Computed values

Mg2ZnC3N6 (C2/m), at 16 GPa by HSE -> volume 9.4 Å³ per atom
hexagonal GaBr2I (P63/mmc, #194) by r²SCAN -> calculated band gap 1.21 eV
rhombohedral LaLiSTe (R-3m, #166), (10-10)-plane biaxial strain: +1.5% by HSE -> lowest optical phonon at the zone centre (negative if imaginary) 52.58 cm⁻¹
trigonal ZrNbS3Te (P3m1, #156) by r2SCAN+rVV10 -> formation energy -1.28 eV per atom